DFT results

According to DD-RSH-CAM, trigonal Ti3Al2Si2O13 in P312 has a calculated excess of the least direct gap over the band gap by DD-RSH-CAM of 0.15 eV.
At the DD-RSH-CAM with spin-orbit coupling level, GeSi2 in I-4m2 shows a calculated excess of the least direct gap over the band gap by DD-RSH-CAM of 0.08 eV.
At the DD-RSH-CAM level, monoclinic Al2BeSiN4 in Pc shows a calculated excess of the least direct gap over the band gap by DD-RSH-CAM of 0.00 eV.
According to DD-RSH-CAM with spin-orbit coupling, orthorhombic AlAsO4 in Cmmm has a calculated excess of the least direct gap over the band gap by DD-RSH-CAM of 0.00 eV.
According to DD-RSH-CAM with spin-orbit coupling, tetragonal Cd2SiTe4 in I-4 has a calculated excess of the least direct gap over the band gap by DD-RSH-CAM of 0.00 eV.
At the DD-RSH-CAM with spin-orbit coupling level, InSe in Pnma shows a calculated excess of the least direct gap over the band gap by DD-RSH-CAM of 0.13 eV.
At the DD-RSH-CAM with spin-orbit coupling level, orthorhombic HfOBr2 in Immm shows a calculated excess of the least direct gap over the band gap by DD-RSH-CAM of 0.15 eV.
According to DD-RSH-CAM with spin-orbit coupling, hexagonal In2Se3 in P63mc has a calculated excess of the least direct gap over the band gap by DD-RSH-CAM of 0.37 eV.
At the DD-RSH-CAM with spin-orbit coupling level, BaGeSi in P3m1 shows a calculated excess of the least direct gap over the band gap by DD-RSH-CAM of 0.13 eV.
At the DD-RSH-CAM with spin-orbit coupling level, orthorhombic MgCu2SiSe4 in Pmn21 shows a calculated excess of the least direct gap over the band gap by DD-RSH-CAM of 0.00 eV.
At the DD-RSH-CAM level, SiC in P-3m1 shows a calculated excess of the least direct gap over the band gap by DD-RSH-CAM of 1.63 eV.
According to DD-RSH-CAM with spin-orbit coupling, Cs3AgAl4O8 in P-1 has a calculated excess of the least direct gap over the band gap by DD-RSH-CAM of 0.09 eV.
At the DD-RSH-CAM with spin-orbit coupling level, monoclinic Ga15P5Se11 in Cm shows a calculated excess of the least direct gap over the band gap by DD-RSH-CAM of 0.00 eV.
At the DD-RSH-CAM with spin-orbit coupling level, monoclinic BiAsO3 in Pc shows a calculated excess of the least direct gap over the band gap by DD-RSH-CAM of 0.12 eV.
According to DD-RSH-CAM with spin-orbit coupling, trigonal Ca2BaO3 in P-3m1 has a calculated excess of the least direct gap over the band gap by DD-RSH-CAM of 0.20 eV.
At the DD-RSH-CAM with spin-orbit coupling level, monoclinic NbHfO3N in P21 shows a calculated excess of the least direct gap over the band gap by DD-RSH-CAM of 0.15 eV.
At the DD-RSH-CAM with spin-orbit coupling level, rhombohedral AlGaO3 in R-3 shows a calculated excess of the least direct gap over the band gap by DD-RSH-CAM of 0.09 eV.
According to DD-RSH-CAM with spin-orbit coupling, ZnSi2S in R3m has a calculated excess of the least direct gap over the band gap by DD-RSH-CAM of 0.52 eV.
According to DD-RSH-CAM with spin-orbit coupling, BaNiP2 in Pmma has a calculated excess of the least direct gap over the band gap by DD-RSH-CAM of 0.96 eV.
According to DD-RSH-CAM with spin-orbit coupling, triclinic Na2SbBr5 in P-1 has a calculated excess of the least direct gap over the band gap by DD-RSH-CAM of 0.00 eV.
At the DD-RSH-CAM with spin-orbit coupling level, tetragonal ZnCN2 in I-42d shows a calculated excess of the least direct gap over the band gap by DD-RSH-CAM of 0.42 eV.
At the DD-RSH-CAM level, brannerite-type V2MgO6 shows a calculated excess of the least direct gap over the band gap by DD-RSH-CAM of 0.01 eV.
According to DD-RSH-CAM, monoclinic AlBO3 in Cc has a calculated excess of the least direct gap over the band gap by DD-RSH-CAM of 0.06 eV.
According to DD-RSH-CAM, monoclinic Ti4BeO9 in C2/c has a calculated excess of the least direct gap over the band gap by DD-RSH-CAM of 0.11 eV.